Computed values

## Ga₆NiCa (space group P4/mmm, no. 123)
r2SCAN+rVV10 results
mean density of states in a window of roughly ±0.4 eV centred on EF: 0.254 states/eV per atom

## Ga₄AuIr₃Sr₂ (space group C222, no. 21), lead-for-gallium substitution (site 1 of 3), 1 in 12
r2SCAN+rVV10+SOC results
mean density of states in a window of roughly ±0.4 eV centred on EF: 0.471 states/eV per atom

## NiPd₂Co₇ (space group P3m1, no. 156)
r²SCAN results
mean density of states in a window of roughly ±0.4 eV centred on EF: 0.746 states/eV per atom
spin polarization around the Fermi energy: -65.90 %
maximum spin magnetic moment on a single atom: 2.131 μ_B

## Nb₆O (space group C2/m, no. 12), neutral niobium vacancy (site 2 of 2), 28-atom cell
HSE results
mean density of states in a window of roughly ±0.4 eV centred on EF: 0.551 states/eV per atom

## FeB-type titanium monoboride, oxygen-for-boron substitution, 1 in 16
N12 results
mean density of states in a window of roughly ±0.4 eV centred on EF: 0.555 states/eV per atom

## Sc3HfTiN4 (space group C2/m)
r²SCAN results
mean density of states in a window of roughly ±0.4 eV centred on EF: 0.355 states/eV per atom
ΔH_mix relative to Sc₃Hf₂N₄ (R3̄m) and Sc₃Ti₂N₄ (R3̄m): 5.215 meV/atom

## Sn₄Pt₃La₂Mg (space group C222, no. 21), gallium-for-tin substitution (site 3 of 3), 1 in 12
GGA-PBEsol results
mean density of states in a window of roughly ±0.4 eV centred on EF: 0.449 states/eV per atom

## Ti₈CN₄ (space group P4̄m2, no. 115)
GGA-PBEsol results
mean density of states in a window of roughly ±0.4 eV centred on EF: 0.524 states/eV per atom

## Sn₂YLa (space group Pm, no. 6)
HSE results
mean density of states in a window of roughly ±0.4 eV centred on EF: 0.528 states/eV per atom
G_Hill: 36.72 GPa
VRH Young's modulus: 92.68 GPa
ΔH_mix relative to LaSn (Cmcm) and YSn (Cmcm): 22.82 meV/atom
polycrystalline Poisson's ratio ν (Hill average): 0.262
polycrystalline longitudinal sound velocity: 4.187 km/s

## Hf₃Si (space group Pm3̄n, no. 223), zirconium-for-hafnium substitution, 1 in 24
BEEF-vdW results
mean density of states in a window of roughly ±0.4 eV centred on EF: 1.091 states/eV per atom

## V3Mo5 (space group Im-3m)
GGA-PBEsol results
mean density of states in a window of roughly ±0.4 eV centred on EF: 0.656 states/eV per atom

## ZrHfO₃ (space group C2/m, no. 12)
GGA-PBEsol results
mean density of states in a window of roughly ±0.4 eV centred on EF: 0.317 states/eV per atom

## Pd2Ag7 (space group P-62m), neutral Ag vacancy (13-fold site), 27-atom cell
HSE results
remark: doubtful
mean density of states in a window of roughly ±0.4 eV centred on EF: 0.214 states/eV per atom

## Cu₂Ag (space group C2/m, no. 12), neutral copper vacancy (site 2 of 3), 36-atom cell
HSE12s results
mean density of states in a window of roughly ±0.4 eV centred on EF: 0.234 states/eV per atom

## InPd₅ (space group R32, no. 155)
r2SCAN+SOC results
mean density of states in a window of roughly ±0.4 eV centred on EF: 0.889 states/eV per atom

## CrNbCN (space group P4/mmm)
r2SCAN+rVV10 results
mean density of states in a window of roughly ±0.4 eV centred on EF: 0.340 states/eV per atom
maximum spin magnetic moment on a single atom: 2.608 μ_B

## In₃SbSe₂ (space group I4/mmm, no. 139), neutral selenium antisite on the antimony site, 30-atom cell
DFT-LDA results
mean density of states in a window of roughly ±0.4 eV centred on EF: 0.329 states/eV per atom

## Sc₃S₄ (space group P1̄, no. 2), selenium-for-sulfur substitution (4-fold site), 1 in 16
r2SCAN+D3(BJ)-ATM results
mean density of states in a window of roughly ±0.4 eV centred on EF: 0.296 states/eV per atom

## TaAgS₃ (space group Cmcm, no. 63)
r2SCAN-L results
mean density of states in a window of roughly ±0.4 eV centred on EF: 0.044 states/eV per atom

## Ag₆CuPd (space group Fmmm, no. 69)
GGA-PBEsol results
remark: doubtful: it relaxed to a cell whose proportions differ from the given one's by over 8%
mean density of states in a window of roughly ±0.4 eV centred on EF: 0.321 states/eV per atom

## Sn₇Ge₆Si₃ (space group P3m1, no. 156), antimony-for-tin substitution (site 5 of 7), 1 in 21
r²SCAN results
mean density of states in a window of roughly ±0.4 eV centred on EF: 0.179 states/eV per atom

## Ta6Nb (space group R-3)
GGA-PBEsol results
mean density of states in a window of roughly ±0.4 eV centred on EF: 1.346 states/eV per atom

## In₅AuSc (space group P4/mmm, no. 123), mercury-for-indium substitution (11-fold site), 1 in 20
r²SCAN results
mean density of states in a window of roughly ±0.4 eV centred on EF: 0.407 states/eV per atom

## Cu₃AsSe₄ (space group I4̄2m, no. 121), cadmium-for-copper substitution (site 1 of 2), 16.7% Cd
DFT-LDA results
remark: doubtful: the average over energy may be far from the value at the Fermi level itself, and can even change the other way
mean density of states in a window of roughly ±0.4 eV centred on EF: 0.370 states/eV per atom

## Al₇MgSr₂ (space group P4̄m2, no. 115), silicon-for-aluminum substitution (site 3 of 5), 1 in 28
MS-PBEl results
mean density of states in a window of roughly ±0.4 eV centred on EF: 0.242 states/eV per atom

## IrPt4Ni5 (space group P4/mmm), Pd substituting for Pt (site 2 of 2), 6.25% Pd
r²SCAN results
mean density of states in a window of roughly ±0.4 eV centred on EF: 1.130 states/eV per atom
spin polarization around the Fermi energy: -33.05 %
net spin magnetisation per cell: 22.71 μ_B
maximum spin magnetic moment on a single atom: 0.924 μ_B

## La2Ir4Sn3Sb (space group C222)
BEEF-vdW results
mean density of states in a window of roughly ±0.4 eV centred on EF: 0.517 states/eV per atom

## Fe₄Nb₅Si₄ (space group I4/m, no. 87), neutral niobium antisite on the iron site, 26-atom cell
HSE results
mean density of states in a window of roughly ±0.4 eV centred on EF: 0.373 states/eV per atom

## MoIr3 (space group P63/mmc), Cu substituting for Ir, 1 in 18
GGA-PBEsol results
mean density of states in a window of roughly ±0.4 eV centred on EF: 0.642 states/eV per atom

## MoZrSi₄C₆ (space group Pmm2, no. 25)
HSE results
mean density of states in a window of roughly ±0.4 eV centred on EF: 0.132 states/eV per atom

## HfZr4MoN6 (space group Pm), neutral N vacancy (next to 1 Hf and 5 Zr), 24-atom cell
HSE12s results
mean density of states in a window of roughly ±0.4 eV centred on EF: 0.328 states/eV per atom

## BiCu₇O₁₂ (space group Im3̄, no. 204)
GGA-PBEsol results
mean density of states in a window of roughly ±0.4 eV centred on EF: 0.479 states/eV per atom